{"compound": "BP", "space_group": "P63/mmc", "system": "sheet, 2 layers", "method": "HSE", "conduction band minimum below the vacuum level [eV]": 4.6}
{"compound": "ScGaZnO4(11-20) surface", "space_group": "R3m, No. 160", "system": "6.5 Å slab", "method": "DFT-LDA", "conduction band minimum below the vacuum level [eV]": 3.6}